crystal & symmetry & system & theory & remark & result \\
\hline
β-silicon nitride & P6$_3$/m & Ge on the Si site complexed with C on the N site, in its lowest form at each charge & DD-r2SCAN & the supercell may bias an open shell's anisotropy; not checked against measurements & algebraically smallest eigenvalue of P$_{ij}$, the elastic dipole tensor, in the 0 charge state (positive if the crystal expands) 7.9 eV; P$_2$ (q = 0), elastic dipole tensor eigenvalue with P$_1$ ≤ P$_2$ ≤ P$_3$ (positive for expansion) 14.7 eV; largest principal value of the elastic dipole tensor in charge state 0 (positive for lattice expansion) 16.1 eV \\
4H-silicon carbide & - & N on the C site complexed with Mg on the Si site, in its lowest form at each charge & HSE06 & not checked against measurements & P$_{min}$ (q = -1, E$_F$ at VBM), lowest principal value of the elastic dipole tensor P$_{ij}$ (P > 0 for expansion) 5.1 eV; intermediate principal component of the defect elastic dipole in charge state -1, Fermi energy at the valence-band maximum, positive for a defect that expands the host 6.1 eV; highest elastic dipole principal value for the defect with charge -1, Fermi level at the top of the valence band (expansion positive) 8.0 eV \\
zinc-blende GaAs & F-43m & Ga on As's site next to O on As's site, in its lowest form at each charge & r²SCAN & - & P$_{min}$ (q = -1, E$_F$ at VBM), lowest principal value of the elastic dipole tensor P$_{ij}$ (P > 0 for expansion) -9.2 eV; intermediate principal component of the defect elastic dipole in charge state -1, Fermi energy at the valence-band maximum, positive for a defect that expands the host -7.9 eV; highest elastic dipole principal value for the defect with charge -1, Fermi level at the top of the valence band (expansion positive) 1.0 eV \\
m-hafnia & - & Ti on the Hf site complexed with S on the O site, in its lowest form at each charge & r²SCAN & the supercell may bias an open shell's anisotropy; not checked against measurements & P$_{min}$ (q = -2, E$_F$ at VBM), lowest principal value of the elastic dipole tensor P$_{ij}$ (P > 0 for expansion) -1.2 eV; intermediate principal component of the defect elastic dipole in charge state -2, Fermi energy at the valence-band maximum, positive for a defect that expands the host 10.6 eV; highest elastic dipole principal value for the defect with charge -2, Fermi level at the top of the valence band (expansion positive) 21.1 eV \\
alpha-Al2O3 & R-3c & C on O's site next to F on O's site, in its lowest form at each charge & r²SCAN & the spin is unsure; the supercell may bias an open shell's anisotropy; not checked against measurements & P$_{min}$ (q = +1, E$_F$ at VBM), lowest principal value of the elastic dipole tensor P$_{ij}$ (P > 0 for expansion) 4.7 eV; intermediate principal component of the defect elastic dipole in charge state +1, Fermi energy at the valence-band maximum, positive for a defect that expands the host 6.5 eV; highest elastic dipole principal value for the defect with charge +1, Fermi level at the top of the valence band (expansion positive) 21.5 eV \\
α-quartz silica & P3$_2$21 & Li interstitial complexed with Sn on the Si site, in its lowest form at each charge & HSE06 & the supercell may bias an open shell's anisotropy; not checked against measurements & algebraically smallest eigenvalue of P$_{ij}$, the elastic dipole tensor, in the 0 charge state (positive if the crystal expands) 3.0 eV; P$_2$ (q = 0), elastic dipole tensor eigenvalue with P$_1$ ≤ P$_2$ ≤ P$_3$ (positive for expansion) 6.3 eV; largest principal value of the elastic dipole tensor in charge state 0 (positive for lattice expansion) 11.9 eV \\
cubic yttria & - & O self-interstitial complexed with Hf on the Y site, in its lowest form at each charge & HSE06 & not checked against measurements & P$_{min}$ (q = -1, E$_F$ at VBM), lowest principal value of the elastic dipole tensor P$_{ij}$ (P > 0 for expansion) -2.8 eV; intermediate principal component of the defect elastic dipole in charge state -1, Fermi energy at the valence-band maximum, positive for a defect that expands the host 0.7 eV; highest elastic dipole principal value for the defect with charge -1, Fermi level at the top of the valence band (expansion positive) 3.0 eV \\
wurtzite gallium nitride & - & Li interstitial complexed with P on the N site, in its lowest form at each charge & DD-r2SCAN & not checked against measurements & P$_{min}$ (q = +1, E$_F$ at VBM), lowest principal value of the elastic dipole tensor P$_{ij}$ (P > 0 for expansion) 23.1 eV; intermediate principal component of the defect elastic dipole in charge state +1, Fermi energy at the valence-band maximum, positive for a defect that expands the host 24.7 eV; highest elastic dipole principal value for the defect with charge +1, Fermi level at the top of the valence band (expansion positive) 25.5 eV \\
diamond-cubic germanium & - & N–vacancy pair, in its lowest form at each charge & DD-r2SCAN & - & P$_{min}$ (q = -2, E$_F$ at VBM), lowest principal value of the elastic dipole tensor P$_{ij}$ (P > 0 for expansion) -24.9 eV; intermediate principal component of the defect elastic dipole in charge state -2, Fermi energy at the valence-band maximum, positive for a defect that expands the host -16.4 eV; highest elastic dipole principal value for the defect with charge -2, Fermi level at the top of the valence band (expansion positive) -4.8 eV \\
B1 magnesium oxide & - & Ti on the Mg site complexed with Ga on the Mg site, in its lowest form at each charge & DD-r2SCAN & the supercell may bias an open shell's anisotropy; not checked against measurements & P$_{min}$ (q = -1, E$_F$ at VBM), lowest principal value of the elastic dipole tensor P$_{ij}$ (P > 0 for expansion) 12.5 eV; intermediate principal component of the defect elastic dipole in charge state -1, Fermi energy at the valence-band maximum, positive for a defect that expands the host 19.4 eV; highest elastic dipole principal value for the defect with charge -1, Fermi level at the top of the valence band (expansion positive) 22.9 eV \\
sinoite (disilicon dinitride oxide) & - & Cr interstitial, in the lowest form on its migration path & r²SCAN & the supercell may bias an open shell's anisotropy; not checked against measurements & P$_{min}$ (q = +1, E$_F$ at VBM), lowest principal value of the elastic dipole tensor P$_{ij}$ (P > 0 for expansion) -3.0 eV; intermediate principal component of the defect elastic dipole in charge state +1, Fermi energy at the valence-band maximum, positive for a defect that expands the host -2.3 eV; highest elastic dipole principal value for the defect with charge +1, Fermi level at the top of the valence band (expansion positive) -1.1 eV \\
wurtzite AlN & P63mc & B on Al's site next to Ca on Al's site, in its lowest form at each charge & r²SCAN & not checked against measurements & P$_{min}$ (q = +1, E$_F$ at VBM), lowest principal value of the elastic dipole tensor P$_{ij}$ (P > 0 for expansion) 3.1 eV; intermediate principal component of the defect elastic dipole in charge state +1, Fermi energy at the valence-band maximum, positive for a defect that expands the host 11.6 eV; highest elastic dipole principal value for the defect with charge +1, Fermi level at the top of the valence band (expansion positive) 17.1 eV \\
wurtzite beryllium oxide & P6$_3$mc & F on the O site complexed with B on the Be site, in its lowest form at each charge & r²SCAN & not checked against measurements & P$_{min}$ (q = +1, E$_F$ at VBM), lowest principal value of the elastic dipole tensor P$_{ij}$ (P > 0 for expansion) -1.7 eV; intermediate principal component of the defect elastic dipole in charge state +1, Fermi energy at the valence-band maximum, positive for a defect that expands the host 2.2 eV; highest elastic dipole principal value for the defect with charge +1, Fermi level at the top of the valence band (expansion positive) 12.3 eV \\
c-silicon & - & C interstitial complexed with substitutional Sb, in its lowest form at each charge & HSE06 & - & P$_{min}$ (q = +1, E$_F$ at VBM), lowest principal value of the elastic dipole tensor P$_{ij}$ (P > 0 for expansion) 3.6 eV; intermediate principal component of the defect elastic dipole in charge state +1, Fermi energy at the valence-band maximum, positive for a defect that expands the host 11.5 eV; highest elastic dipole principal value for the defect with charge +1, Fermi level at the top of the valence band (expansion positive) 22.4 eV \\
ZnTe (zinc telluride) & F$\bar{4}$3m & Sb on the Zn site, in its lowest form at each charge & r²SCAN & not checked against measurements & algebraically smallest eigenvalue of P$_{ij}$, the elastic dipole tensor, in the 0 charge state (positive if the crystal expands) 5.1 eV; P$_2$ (q = 0), elastic dipole tensor eigenvalue with P$_1$ ≤ P$_2$ ≤ P$_3$ (positive for expansion) 8.7 eV; largest principal value of the elastic dipole tensor in charge state 0 (positive for lattice expansion) 8.7 eV \\
monoclinic zirconium dioxide & P2$_1$/c & vanadium on the Zr site, in its lowest form at each charge & DD-r2SCAN & not checked against measurements & P$_{min}$ (q = +1, E$_F$ at VBM), lowest principal value of the elastic dipole tensor P$_{ij}$ (P > 0 for expansion) -15.7 eV; intermediate principal component of the defect elastic dipole in charge state +1, Fermi energy at the valence-band maximum, positive for a defect that expands the host -6.1 eV; highest elastic dipole principal value for the defect with charge +1, Fermi level at the top of the valence band (expansion positive) 3.8 eV \\